Calculated properties

| Crystal | Symmetry | System | Theory | Remark | Result |
|---|---|---|---|---|---|
| quartz (SiO2) | P3221 | substitutional S impurity at the O site complexed with a substitutional P impurity at the Si site, charge 0, spin 1/2, about C1 symmetry, nucleus: P with 3 O at 1.59 to 1.63 Å and 1 S at 2.23 Å, part of the defect and with the most spin | HSE06 | this charge is never the stable one; the isotropic part lacks core polarization | isotropic component of the phosphorus-31 hyperfine tensor 2753 MHz; dipolar ³¹P hyperfine coupling T (A∥ = A_iso + 2T) 112 MHz |
| fluorinated monoclinic HfO2(-111), with 18.3 F per nm² | - | etch step *HfF4 + HF(g) → *HfF4-F + H (on 1 O) (HF splitting its H-F bond), at a site where one Hf atom starts bonded to O at 1.96, O at 1.98, O at 2.22, F at 2.01, F at 2.05, F at 2.14, F at 2.34 Å, 1.31 nm² cell | rev-vdW-DF2//r²SCAN+rVV10 | not checked against measurements; an adsorbed atom ends beneath the surface; other bonds change too; the surface is metastable, as it has a lower form | energy of reaction ΔEr for the same dissociation to the most energetically favorable product found (referenced to separated reactants, bonding not necessarily as written) -0.17 eV |
| adsorbate-free RuO2(110) | - | ordered monolayer of C6H6O (R-OH → RO* + H*, R = phenyl, H* on a surface anion), 1-molecule cell, 2.55 molecules/nm² | optB88-vdW on rev-vdW-DF2 geometries | this kind of calculation missed its lab check; r2SCAN+rVV10's magnetism here may be an artefact; such changes were mostly too negative; noisy by about 0.05 eV; without spin, though the layer may be magnetic | WF shift vs. uncoated substrate -0.79 eV |
| HfZrO4 | Pc | substitutional Y impurity at the Zr site complexed with a substitutional Y impurity at the Zr site, polar orthorhombic phase, Hf and Zr in alternate (001) planes, charge -1, spin 1/2, about C1 symmetry, nucleus: O with 2 Hf at 2.10 to 2.17 Å, 1 O at 2.38 Å and 1 Y at 2.40 Å, with the most spin | PBEsol on HSE06 geometries | this charge is never the stable one | ¹⁷O isotropic hyperfine coupling constant -24.7 MHz; axial component of the ¹⁷O hyperfine tensor, (A∥ − A_iso)/2 -72.7 MHz; e²qQ/h for ¹⁷O -7.34 MHz; net spin within the atom's Voronoi cell 0.480 electrons |
| amorphous mixed oxide of indium, gallium and zinc in the atomic proportions 1:3:6 | - | O atom (neighbours Ga at 1.81 Å (which has 3 O), Ga at 1.88 Å (4 O), Zn at 1.98 Å (4 O); 2.61 Å from the defect) at an O vacancy holding two H (charge 0; as two H on metals; the missing O was bonded to 2 Ga and 1 Zn; nearest metals Ga at 1.8 Å, Ga at 1.9 Å, Zn at 2.5 Å, Ga at 2.6 Å and Zn at 3.2 Å) | r2SCAN | not checked against measurements; a learned potential made the glass; with the core hole its sign may differ | initial-state O 1s binding energy relative to the average for oxygen in the defect-free film 0.11 eV; initial-state O 1s core-level binding energy shift relative to the same atom in the defect-free structure 0.29 eV |
| amorphous mixed oxide of indium, gallium and zinc in the atomic proportions 3:2:1 | - | Zn atom (bonded to 4 O; 3.05 Å from the defect) at an O vacancy (charge 0; the missing O was bonded to 2 In, 1 Ga and 1 Zn; nearest metals Ga at 1.5 Å, In at 2.1 Å, In at 2.6 Å, Zn at 2.9 Å and Zn at 3.0 Å) | LAK on r²SCAN geometries | such values missed their lab check; a learned potential made the glass | C_Q (e²qQ/h) of ⁶⁷Zn 31.1 MHz |
| a-SiO2 on a-InGaZnO4 (model 2) | - | added Cl atom (bonded to 2 Zn at 2.28 to 2.51 Å with an angle of 106°; 3.7 Å into the amorphous InGaZnO4 from the interface) at an O vacancy with added 2 Cl (charge 0; 1.9 Å into the amorphous InGaZnO4 from the interface) in a stack | PBEsol ΔSCF on HSE06 geometries | atoms' shifts narrowly missed their lab check; one small model of the interface; includes a wider rearrangement of the stack | Cl 2p3/2 core-level binding energy referenced to the a-InGaZnO4 VBM (calibrated against one experimental line) 196.99 eV |
| bare Ge(100), with buckled dimers (p(2×2)) | - | C atom (in C6H18N3Sn; bonded to 3 H and N; one of 6 alike) of the adsorbed product of the step Sn(NMe2)4 → Sn(NMe2)3* + NMe2*, coverage 0.78 per nm² | r²SCAN ΔSCF on r²SCAN+rVV10 geometries | not checked against measurements; the product may have lower forms | C 1s BE shift vs. C bonded to 3 H and N in Sn(NMe2)4(g) -0.14 eV; initial-state contribution to the C 1s core-level shift relative to C bonded to 3 H and N in gas-phase Sn(NMe2)4 1.63 eV; final-state contribution to the C 1s core-level shift vs. C bonded to 3 H and N in gas-phase Sn(NMe2)4 -1.77 eV |